Simulation summary

trigonal CaBe₂N₂ (P3̄m1)
functional: HSE06, on the structure from HSE06, of the electrons alone
refractive index from the HSE06 hybrid functional: 2.223
Δn (HSE06): 0.091